First-principles data

Zr3Be2C4 [R-3m, #166] by r2SCAN+rVV10 -> magnetic moment 0.00 μB/atom
Ag2CdGeS4 [Pmn21] by DFT-HSE06 -> calculated band gap 1.76 eV [experiment: Ag2CdGeS4 (orthorhombic): band gap 2.32 eV]
RhSiP [F-43m, #216] by DFT-PBEsol -> formation energy -0.45 eV/atom
Rb4SrZnO4 [I222, #23] by DFT-r2SCAN -> density 4.40 g/cm³, cohesive energy 3.33 eV/atom
Li2As [Fm-3m, #225], temperature: 300 by PET-OMAD, anharmonic (SCPH), on a structure that the potential relaxed and DFT didn't -> lowest static frequency in the superlattice at 300 K by SCPH in a learned potential 34 cm⁻¹, static frequency of the softest mode that doubles the cell at 300 K by SCPH in a learned potential 60 cm⁻¹, anharmonicity σ at 300 K by SCPH in a learned potential 0.40, vibrational free energy at 300 K by SCPH in a learned potential -2.4 meV per atom, temperature from which it is stable by SCPH in a learned potential 0.0 K
delafossite CuGaO2 by DFT-r2SCAN -> static dielectric constant 9.8
K2PdTe2 [Immm, #71] by derived from perturbation theory for the dielectric response (r2SCAN) -> largest principal refractive index 3.31, mean Born charge of Pd 0.35 e
BaCu3Te3 [P4/nmm, #129] by DFT-r2SCAN -> energy above competing phases 130 meV/atom, states at Fermi level 0.09 per eV per atom
Ac2O2Te [I4/mmm] by r2SCAN, averaged at 300 K -> mean hole mass 0.63 mₑ
Lu2AgCuTe4 [P-4] by DFT-HSE06 -> calculated least direct gap 1.42 eV
Zn2(NH2)Br3 [Pc, #7] by r2SCAN+rVV10 (remark: without LO-TO splitting) -> highest zone-center phonon 3486 cm-1
SiCH2Br2 [Cc, #9] by r2SCAN+rVV10 -> volume 20.4 Å³/atom